Simulation summary

We ran r2SCAN ΔSCF on r2SCAN+rVV10 geometries on a C atom (in C13H17HfO; bonded to 3 H and O) of the adsorbed product of the step O-H* + Hf(MeCp)2Me(OMe) → O-Hf(MeCp)2(OMe)* + CH4 on hydroxylated m-HfO2(-111) with terminal and bridging OH coverages of 2.3 and 2.3 nm⁻² (coverage 0.76 per nm²) (remark: its lab check passed, but had no case like this; the product may have lower forms) and found that its C 1s core-level binding energy (CLBE, from the surface's pre-adsorption vacuum level, aligned to one measured peak) is 291.31 eV.
We ran HSE06 ΔSCF on r2SCAN+rVV10 geometries on a C atom (in C12H30HfN3; bonded to 3 H and C; one of 6 alike) of the adsorbed product of the step O-H* + Hf(NEt2)4 → O-Hf(NEt2)3* + HNEt2 on hydroxylated α-Al2O3(0001), with 15.3 bridging OH per nm² (coverage 0.73 per nm²) (remark: its lab check passed, but had no case like this; the product may have lower forms) and found that its C 1s core-level binding energy (CLBE, from the surface's pre-adsorption vacuum level, aligned to one measured peak) is 288.69 eV.
When a C atom (in C2H4O; bonded to 3 H and C) of reacted MeCHO (turned into C2H6NO (with NH2 from the slab, on Si)) on NH2- and NH-covered beta-phase Si3N4(0001) (6.0 and 6.0 per nm², respectively) (coverage 0.67 per nm²) is calculated with r2SCAN ΔSCF on r2SCAN+rVV10 geometries (remark: its lab check passed, but had no case like this; other products may be lower), the C 1s core-level binding energy (CLBE, from the surface's pre-adsorption vacuum level, aligned to one measured peak) is 289.08 eV.
We ran r2SCAN ΔSCF on r2SCAN+rVV10 geometries on a surface C atom (bonded to 3 H, and to C of the adsorbate; 1.2 Å below the adsorbate-free surface's top heavy atom) beside reacted tBuCOOH (turned into C6H13O2 (with CH3 from the slab, on Si)) on amorphous SiO2 with a surface Si-CH3 density of 4.1 nm⁻² (coverage 0.69 per nm²) (remark: its lab check passed, but had no case like this; one small patch, and a learned potential made the glass; other products may be lower) and found that its C 1s core-level binding energy (CLBE, from the surface's pre-adsorption vacuum level, aligned to one measured peak) is 289.40 eV.
When a C atom (bonded to 2 H, C and Ga; one of 2 alike) of intact adsorbed GaEt3 on bare NiSi(010), in the setting Pnma, whose b is the shortest axis (coverage 0.89 per nm²) is calculated with r2SCAN ΔSCF on r2SCAN+rVV10 geometries (remark: its lab check passed, but had no case like this; the thin slab distorts; the surface is metastable, as it has a lower form; partly dissociated, with a bond stretched by over 18%; at best metastable, as a reacted form is lower), the C 1s BE (vs. EF, one-point calibration to experiment) is 283.38 eV.
When a C atom (bonded to 3 H and C; one of 6 alike) of gaseous triisopropylgallium (Ga(iPr)3) (isolated molecule) is calculated with HSE06 ΔSCF on r2SCAN+rVV10 geometries (remark: its lab check passed, but lacked some of these elements), the C 1s binding energy (referenced to the vacuum level, calibrated to one measured line) is 290.17 eV and the XPS chemical shift of C 1s vs. C bonded to 4 H in CH4(g) is -0.67 eV.
We ran HSE06 ΔSCF on r2SCAN+rVV10 geometries on a C atom (bonded to H and 2 N) of intact adsorbed imidazole on dimerized Si(100) (2×1) with a monolayer of Cl, one on each dimer atom (coverage 0.85 per nm²) (remark: a bond of the surface opens; less sure, as electrons probably drifted into a level that the hole pulls down) and found that its C 1s core-level binding energy (CLBE, from the surface's pre-adsorption vacuum level, aligned to one measured peak) is 292.91 eV.
We ran PBEsol ΔSCF on r2SCAN+rVV10 geometries on a C atom (bonded to 3 H and C; one of 4 alike) of intact adsorbed SiH3(NiPr2) on bare Mo(110) (coverage 0.89 per nm²) (remark: its lab check passed, but had no case like this; at best metastable, as a reacted form is lower) and found that its C 1s BE (vs. EF, one-point calibration to experiment) is 284.95 eV.
We ran HSE06 ΔSCF on r2SCAN+rVV10 geometries on a C atom (bonded to 2 H, O and C) of intact adsorbed EtOH on pristine am-InGaZnO4 surface (coverage 0.86 per nm²) (remark: its lab check passed, but had no case like this; one small patch, and a learned potential made the glass) and found that its C 1s core-level binding energy (CLBE, from the surface's pre-adsorption vacuum level, aligned to one measured peak) is 292.81 eV.
We ran RPBE ΔSCF on r2SCAN+rVV10 geometries on a C atom (in C4H9S; bonded to 2 H and 2 C; one of 2 alike) of reacted BuSH (split into C4H9S (on Rh) and H (on Rh)) on clean Rh(111) surface (coverage 1.01 per nm²) (remark: its lab check passed, but had no case like this; other products may be lower) and found that its C 1s BE (vs. EF, one-point calibration to experiment) is 284.42 eV.
When a C atom (bonded to N and 2 C, and to Ru of the surface; C-N 1.38 Å, C-C 1.42 to 1.46 Å, C-surface Ru 2.19 Å) of intact adsorbed benzotriazole on clean Ru(0001) surface (coverage 0.99 per nm²) is calculated with PBEsol ΔSCF on r2SCAN+rVV10 geometries (remark: its lab check passed, but had no case like this), the C 1s BE (vs. EF, one-point calibration to experiment) is 285.49 eV.
We ran PBEsol ΔSCF on r2SCAN+rVV10 geometries on a C atom (in C6H18N3Si; bonded to 3 H and N; C-N 1.45 Å) of reacted SiH(NMe2)3 (split into C6H18N3Si (on Ir) and H (on Ir)) on clean Ir(111) surface (coverage 0.98 per nm²) (remark: its lab check passed, but had no case like this; other products may be lower; the hole is probably overscreened in this small cell) and found that its C 1s BE (vs. EF, one-point calibration to experiment) is 285.60 eV.